First-principles data

Compound, Case, Method, Remark, Result
wet-etch step in which aqueous OH⁻ breaks the Sn-O bond of the SnO₂ cluster model Sn(OH)₃-OSn(OH)₃, "extra explicit H2O: 4, etchant: 1 mol/L, reaction type: hydrolysis", ωB97M-V/SMD//B3LYP-D4, "this method missed its lab check; includes the metal's uptake of water; the metal may hold too few waters; forms with a further bridge, which can be much lower, were left out", "Gibbs energy of the reactant complex relative to the separated reactants (25 °C) -135.5 kJ/mol; Gibbs energy of the transition state relative to the separated reactants (Sn-O breaks, 25 °C) -91.5 kJ/mol; Gibbs energy of the product complex relative to the separated reactants (25 °C) -101.9 kJ/mol"
aqueous oxidation of the Si-H bond of Si(SiH3)(CH3)(OH)-H (a cluster model of silicon with carbon) by HO2⁻, "3 extra explicit H2O, [etchant] = 1 M, multistep oxidation pathway", ωB97M-V/SMD//B3LYP-D4, this method missed its lab check, "Gibbs energy of the reactant complex relative to the separated reactants (25 °C) -4.9 kJ/mol; Gibbs energy of the intermediate relative to the separated reactants (adduct, 25 °C) 12.4 kJ/mol; Gibbs energy of the second transition state relative to the separated reactants (H-O forms, Si-H breaks, O-O breaks and H transfer, 25 °C) 60.8 kJ/mol; Gibbs energy of the product complex relative to the separated reactants (25 °C) -440.0 kJ/mol"
aqueous Ge-Si scission with HF as the etching species (GeH₃-SiH₃ cluster for SiGe), "adduct-free direct pathway, 1 M etchant, 3 added explicit waters", DLPNO-CCSD(T)/CBS//B3LYP-D4 plus ωB97M-V/SMD solvation, this method missed its lab check, "Gibbs energy of the reactant complex relative to the separated reactants (25 °C) 28.4 kJ/mol; Gibbs energy of the transition state relative to the separated reactants (Ge-F forms, Ge-Si breaks and H transfer, 25 °C) 186.8 kJ/mol; Gibbs energy of the product complex relative to the separated reactants (25 °C) 24.2 kJ/mol"
the aqueous cleavage of the Si-Cl bond of Si(OSiH3)(OH)2-Cl (a cluster model of SiO2 with leftover Cl) by F⁻, "3 further explicit waters, etchant at 1 mol/L, associative path", r²SCAN-D4/SMD//B3LYP-D4, this method missed its lab check, "Gibbs energy of the reactant complex relative to the separated reactants (25 °C) -3.5 kJ/mol; Gibbs energy of the first transition state relative to the separated reactants (Si-F forms, 25 °C) 19.7 kJ/mol; Gibbs energy of the intermediate relative to the separated reactants (adduct, 25 °C) -10.3 kJ/mol; Gibbs energy of the second transition state relative to the separated reactants (Si-Cl breaks, 25 °C) -9.3 kJ/mol; Gibbs energy of the product complex relative to the separated reactants (25 °C) -74.6 kJ/mol"